Simulation summary

- Al5PAs2Sb2 (Imm2): PBEsol E_f -0.31 eV/atom
- RbAgPo (P4/nmm): rSCAN E_f -0.57 eV/atom
- Ti4RuPtSi4 (C2/m): r2SCAN E_f -0.82 eV/atom
- Al2AsSb (R3m): LDA E_f -0.26 eV/atom
- Ca3ZnSn2 (P4/mmm): r2SCAN+SOC E_f -0.55 eV/atom
- LuIr4Au (F-43m): PBEsol E_f -0.18 eV/atom
- HfSn2Se6 (R-3): r2SCAN+D3(BJ) E_f -0.75 eV/atom
- TiZn2Si (P4/mmm): PBEsol E_f -0.37 eV/atom
- half-Heusler ZrIrAs: r2SCAN E_f -1.09 eV/atom
- Ca3HgZn2Te6 (P3m1): HSE06 E_f -0.97 eV/atom
- Hf2ZrTa3Fe6 (Cmmm): PET-OMat-S (machine-learned potential) E_f -0.23 eV/atom
- Ni2Ag5 (C2/m): PET-OMat-S (machine-learned potential) E_f 0.17 eV/atom
- Sc2AgGa3 (P3m1): SOGGA E_f -0.57 eV/atom
- Cd2HgSe2Te (Cm): PET-OMAD-S (machine-learned potential) E_f -0.39 eV/atom
- NiAlP (F-43m): PBEsol E_f -0.58 eV/atom
- TiZrVSe6 (R3): HSE06 (remark: doubtful: it includes the strain energy of another functional's geometry) E_f -1.20 eV/atom
- NaMoGa2F6 (Fm-3m): PBEsol E_f -1.97 eV/atom
- Mg3Hf2ZrIr3Al3 (Imm2): HSE06 E_f -0.76 eV/atom
- Mg4Cu4SnSb3 (P-43m): PBEsol E_f -0.27 eV/atom
- Ta2CSe2 (R-3m): rVV10 E_f -0.74 eV/atom
- ScOI (C2/m): vdW-DF2 E_f -2.93 eV/atom
- SrRhSi (P4/nmm): r2SCAN+rVV10 E_f -0.83 eV/atom
- Mg2AuN (R3m): WC (remark: doubtful: it includes the strain energy of another functional's geometry) E_f -0.62 eV/atom
- Cu8Co (I4/mmm): HSE06 E_f 0.00 eV/atom
- Ag2Sc4BiAsSe4 (C222): LDA E_f -0.78 eV/atom
- HfSn2Se5Te (Cm): r2SCAN+rVV10 E_f -0.70 eV/atom
- ZrSnS4 (P2/m): rev-vdW-DF2 E_f -1.04 eV/atom
- Mg2Bi2AsP (C2): TPSS E_f -0.22 eV/atom
- CaAl2Se4 (Cccm): TPSS (remark: doubtful: it includes the strain energy of another functional's geometry) E_f -1.28 eV/atom
- PtAl4Si (R-3m): HSE06 (remark: doubtful: it includes the strain energy of another functional's geometry) E_f -0.52 eV/atom
- PtTe5 (P2/m): HSE06 E_f -0.20 eV/atom
- MgGd3O (R-3m): MACE-MPA-0 (machine-learned potential) E_f -1.21 eV/atom